First-principles data

Formula & Symmetry & System & Functional & Result \\
\hline
Cu2CoO2F & P-3m1 & - & DFT (r2SCAN) & net spin moment 0.67 μ_B/atom \\
ordered In0.25Ga0.75N & P-4m2 & -1.2% biaxial strain in the (001) plane & GFN1-xTB (tight binding) & lowest Γ-point phonon frequency excluding acoustic modes (imaginary reported as negative) 79.31 1/cm \\